Calculated properties

Q: What does r²SCAN+rVV10 give for the (210) surface of HgCd3Se4 [Pmn21]?
A: The surface energy is 0.38 J m-2.

Task: estimate the DFT (r2SCAN) result for aeschynite-type calcium metaniobate.
Answer: net magnetization 0.00 μB/atom

Task: estimate the DFT (r2SCAN) result for Ho1 Pt2 Si1 [Pnma, no. 62] (remark: 4f moments left out).
Answer: net magnetization 0.00 μB/atom

Task: estimate the DFT (r2SCAN) result for the (110) facet of ordered BeCdSn$_2$Sb$_{0.125}$P$_{3.875}$ [P1, no. 1].
Answer: surface energy 0.80 J m-2

Q: What does DFT (r2SCAN) give for the (11-2) facet of Ni2 Sm1 Sn2 [P2$_1$/m, no. 11] (spin-unpolarized)?
A: The electron work function is 4.17 eV.

Task: estimate the DFT (r2SCAN) result for the (51-1) surface of Ta6Nb5 [C2/m] (remark: on (51−1), O next to Nb, H to Nb and Ta).
Answer: r²SCAN barrier height ΔE‡ for dissociating adsorbed H$_2$O 0.18 eV, r2SCAN energy of H$_2$O fragments coadsorbed on neighboring sites -3.22 eV and E$_{TS}$ for H$_2$O dissociation in r2SCAN -0.542 eV

Q: What does DFT (LDA) give for C4 Nb3 Ti1 [Cmmm, no. 65]?
A: The bulk modulus is 322 GPa.

Task: estimate the r²SCAN+rVV10 result for PdTe [P42/m].
Answer: bulk modulus 89 GPa

Q: What does r²SCAN+rVV10 give for Ge1 Si1 Te3 [P2$_1$/c, no. 14]?
A: The net magnetization is 0.00 μB/atom.

Task: estimate the DFT (r2SCAN) result for tetragonal arsenic pentoxide.
Answer: computed band gap E$_g$ 2.34 eV

Task: estimate the DFT (r2SCAN) result for Cd1 O6 Pb2 Ru1 [C2/m, no. 12].
Answer: bulk modulus 129 GPa

Q: What does DFT (r2SCAN) give for F6 Nb1 Rb2 [P-3m1, no. 164]?
A: The shear modulus of elasticity is 15 GPa and the modulus of elasticity in tension is 39 GPa.